Simulation summary

monoclinic gallium scandium indium nitride GaSc4InN6 in C2/m, no. 12 was studied in PBEsol, where its D_calc equals 5.555 g/cm3, its ⟨dNN⟩ equals 2.187 Å, its lattice parameter along the a axis equals 5.491 Å, its unit-cell edge length b equals 9.427 Å, its c equals 5.487 Å and its conventional unit-cell parameter β equals 109.3 deg.
Within PBE, rhombohedral gallium tantalum carbide GaTaC2 in R3m, no. 160 is found to have a bulk modulus K of 160 GPa.